Calculated properties

Sc3Rh2Pt (P4/mmm), -1% biaxial strain in the (001) plane by LDA (VWN) (remark: doubtful: the k-mesh, or the interpolation on it, may be too coarse) -> density of states within about 0.2 eV of the Fermi level 0.443 states/eV per atom
MnGe7SeTe7 (Cm) by HSE06 -> net magnetic moment 0.31 μB per atom
Sc3Hf2NbIr6 (Cmmm) by PBEsol -> density of states within about 0.4 eV of the Fermi level 0.649 states/eV per atom
La4Ir3Zn (Pmm2) by PET-OMat-S (machine-learned potential) -> volume 25.0 Å³ per atom
Zr4FeCu3 (P4/mmm) by r2SCAN -> net magnetic moment 0.27 μB per atom
Cs2Rb2KCuSb2 (R-3m), +1% biaxial strain in the (10-10) plane by MACE-MPA-0 (machine-learned potential) -> volume 42.1 Å³ per atom
MgSc2HfO6 (P-6m2) by PBEsol -> hole mass (harmonic mean over directions) 1.109 m_e
Ag2Sb2MnSe6 (C2), C2 order with 67% unlike pairs by r²SCAN+rVV10 -> net magnetic moment 0.37 μB per atom